Formula, Symmetry, Method, Result
ZnTiMoO6, P3, r²SCANh, volume 10.9 Å³ per atom
MnCoNi6, Fm-3m, r2SCAN, largest atomic moment 3.51 μB; magnetisation 1.31 T; size of the spin polarisation at Fermi level 64 %; lead of parallel spins over the best other order 24 meV per magnetic atom
NaTaMoO6, P1, r²SCAN+U, density 5.74 g/cm³; energy above competing phases 55 meV/atom
SrSi(BO3)2, R-3, "r²SCAN, of the electrons alone, at long wavelengths", birefringence 0.082; refractive index 1.708
Rb2ZnAlAs2Br, P3m1, HSE06, calculated band gap 0.97 eV
Mg2Hg, R-3m, "r²SCAN, from the optical spectrum", plasma energy of the free electrons 6.92 eV
Pt4InBi2Te, P-6m2, r2SCAN, density 13.60 g/cm³; energy above competing phases 51 meV/atom; cohesive energy 4.35 eV/atom; states at Fermi level 0.45 per eV per atom
Sc8Hf3TaN12, P63/mmc, r2SCAN, bulk modulus 240 GPa